Calculated properties

compound, system, method, remark, result
chd adsorbed on Ru/Si-terminated CsCl-type RuSi(110), "chd: 1,3-cyclohexadiene", r²SCAN+rVV10//rev-vdW-DF2, the same calculation in rev-vdW-DF2 missed its lab check, binding energy to the surface (negative if bound) -1.67 eV; E_form using CH4 gas and H2 gas as references 5.73 eV
"N2O(ads) on Si0.5Ge0.5(100)-(2×1)-H, with two H per dimer, one on each atom", "molecular adsorption, coverage 0.82 nm⁻²", HSE06-D3//r²SCAN+rVV10, "not checked against measurements; one random arrangement of the alloy; at best metastable, as a reacted form is lower in r2SCAN+rVV10", ΔE_ads (negative means binding) -0.20 eV